At the GGA-PBEsol level, a film, in (10-11) orientation, of YSi$_{2}$ (slab thickness of about 8 Å) (remark: doubtful) shows an electronic density of states near the Fermi level (within about 0.2 eV) of 0.344 states/eV per atom.

At the HSE level, the neutral V$_{Zr}$ defect (site 4 of 4) in monoclinic HfZr$_{4}$TiN$_{6}$ [Pm, no. 6] (supercell size: 24 atoms) shows an electronic density of states near the Fermi level (within about 0.4 eV) of 0.239 states/eV per atom.

At the PET-OMat-S (machine-learned potential) level, the (11-20) surface of SrAs [P-6m2] (9.6 Å film) shows a surface energy γ of 0.61 J/m^2.

At the WC level, a neutral Au-on-Pd antisite in Ca4Pd2Au [R-3m] (28-atom cell, from the pure elements) (remark: doubtful: it includes the strain energy of another functional's geometry) shows a formation energy E$_{f}$ of -0.25 eV.

According to r2SCAN+rVV10, the Mo$_{V}$ defect in tetragonal VRu$_{2}$Si [P4/mmm, no. 123] (substitution level 1/8) (remark: doubtful) has an electronic density of states near the Fermi level (within about 0.4 eV) of 0.670 states/eV per atom and a spin polarisation of the electronic states near the Fermi level of 62.60 %.

At the DFT-LDA level, BaMg6Zn4 [P-6m2] shows a theoretical E$_{g}$ of 0.00 eV.

At the HSE level, the (11-20) surface of La2LuScO6 [P-6m2] (7.5 Å film) shows a VBM depth below vacuum of 5.43 eV.

At the r²SCAN level, the (11-20) surface of LaPtBi [P63mc] (9.4 Å film) shows a surface energy γ of 0.84 J/m^2.

At the GGA-PBEsol level, Zr2InGa [P4/mmm] shows an electronic density of states near the Fermi level (within about 0.4 eV) of 0.608 states/eV per atom.

According to r2SCAN+rVV10, a (010)-oriented surface of orthorhombic LiSrAs [Pnma, no. 62] (thickness t = 4.5 Å) has a surface energy γ of 0.87 J/m^2.

According to HSE, a (010)-oriented surface of orthorhombic Pb$_{3}$SeTe$_{2}$ [Pmmn, no. 59] (thickness t = 9.5 Å) has a VBM depth below vacuum of 4.79 eV.

According to optPBE-vdW, a (101)-oriented surface of tetragonal IrNi$_{4}$ [I4/m, no. 87] (thickness t = 9.0 Å) (remark: doubtful: it includes the strain energy of another functional's geometry) has a surface energy γ of 2.41 J/m^2.

At the DFT-LDA level, the Rh$_{Ti}$ defect in TiO$_{2}$-II (substitution level 1/8) (remark: doubtful: it includes the strain energy of another functional's geometry) shows a substitution energy of 7.60 eV.

At the CHGNet 0.3.0 (machine-learned potential) level, tetragonal GaSb [P4$_{2}$/mnm, no. 136] (remark: doubtful: it relaxed to a cell whose proportions differ from the given one's by over 8%) shows a volume per atom of 30.9 A^3/atom.

According to GGA-PBEsol, the Pd$_{Al}$ defect in ZnAl$_{2}$O$_{4}$ spinel [Fd-3m, no. 227] (substitution level 1/8) (remark: doubtful) has a theoretical largest energy gap near the Fermi level of 1.491 eV.

At the optPBE-vdW level, monoclinic Rb$_{2}$WF$_{4}$Cl$_{2}$ [C2/m, no. 12] shows an electronic density of states near the Fermi level (within about 0.4 eV) of 0.773 states/eV per atom.

At the MACE-MPA-0 (machine-learned potential) level, trigonal Zr$_{2}$Ni$_{4}$InGa [P-3m1, no. 164] shows a heat of formation of -0.50 eV per atom.

At the GGA-PBEsol level, monoclinic TaW$_{3}$N$_{4}$ [C2, no. 5] shows a heat of formation of -0.58 eV per atom.

At the HSE level, the neutral V$_{P}$ defect (next to 3 Cu) in hexagonal Sr$_{2}$CoCuP$_{2}$ [P-6m2, no. 187] (relative to the pure elements, supercell of 24 atoms) (remark: doubtful: it includes the strain energy of another functional's geometry) shows a formation energy E$_{f}$ of 2.63 eV.

According to r2SCAN+rVV10, V substituting for Ti in TiMnGa4 [P4/mmm] (1 in 4) (remark: doubtful: the cells may be in different spin or electronic states, so their differences needn't come from the stated change) has an electronic density of states near the Fermi level (within about 0.4 eV) of 0.424 states/eV per atom and a total magnetic moment per cell of 3.447 μB.

At the GGA-PBEsol level, monoclinic Li$_{2}$TaO$_{3}$ [C2/m, no. 12] shows a bulk modulus B$_{0}$ of 116 GPa.

At the rev-vdW-DF2 level, orthorhombic LaPd$_{2}$Ge [Pnma, no. 62] shows an electronic density of states near the Fermi level (within about 0.4 eV) of 0.422 states/eV per atom.

At the GGA-PBEsol level, a film, in (001) orientation, of Fe$_{4}$Zn$_{3}$ (≈10-Å-thick layer, film plane {100} in the underlying cubic frame, outermost Zn exchanged for Hg) shows an electronic density of states near the Fermi level (within about 0.2 eV) of 0.924 states/eV per atom, a spin polarisation of the electronic states near the Fermi level of -27.80 % and a maximum spin magnetic moment on a single atom of 2.359 μB.

According to HISS+SOC, the (001) surface of CsRb4I5 [Immm] (13.0 Å film) has a theoretical direct gap E$_{g}$,dir of 4.412 eV.

At the GGA-PBEsol level, the neutral O$_{i}$ defect in orthorhombic Sr$_{4}$RuFeO$_{8}$ [Cmmm, no. 65] (supercell size: 28 atoms) shows an electronic density of states near the Fermi level (within about 0.4 eV) of 0.373 states/eV per atom, a spin polarisation of the electronic states near the Fermi level of -35.73 %, a total magnetic moment per cell of 10.33 μB and a maximum spin magnetic moment on a single atom of 2.178 μB.

At the GGA-PBEsol level, a (100)-oriented surface of monoclinic Co$_{3}$Ni$_{2}$O$_{8}$ [C2/m, no. 12] (thickness t = 13.3 Å) shows a total magnetic moment per atom of 0.18 μB/atom.

At the GGA-PBEsol level, the neutral Ta$_{Nb}$ defect in trigonal TaNbC [P3m1, no. 156] (relative to the pure elements, supercell of 27 atoms) shows a formation energy E$_{f}$ of -0.14 eV.

According to r2SCAN+rVV10, a neutral Ni vacancy in Mn4Co5Ni [P4/mmm] (40-atom cell) has an electronic density of states near the Fermi level (within about 0.4 eV) of 0.880 states/eV per atom, a spin polarisation of the electronic states near the Fermi level of 12.27 %, a total magnetic moment per cell of 79.44 μB and a maximum spin magnetic moment on a single atom of 3.299 μB.

According to GGA-PBEsol, monoclinic Ti$_{2}$V$_{6}$C$_{4}$As$_{3}$P [Cm, no. 8] (remark: doubtful: the average over energy may be far from the value at the Fermi level itself, and can even change the other way) has an electronic density of states near the Fermi level (within about 0.4 eV) of 0.437 states/eV per atom.

According to rev-vdW-DF2, a (10-10)-oriented surface of hexagonal YbCuBi [P6$_{3}$mc, no. 186] (thickness t = 15.9 Å) has a work function of 4.23 eV.

At the GGA-PBEsol level, a (100)-oriented surface of tetragonal Ta$_{8}$Sn [I4/mmm, no. 139] (thickness t = 4.9 Å) shows an electronic density of states near the Fermi level (within about 0.2 eV) of 0.847 states/eV per atom.

At the EAM (force field) level, Pd4Ni2Pt3 [Fmm2] shows a bulk modulus B$_{0}$ of 237 GPa.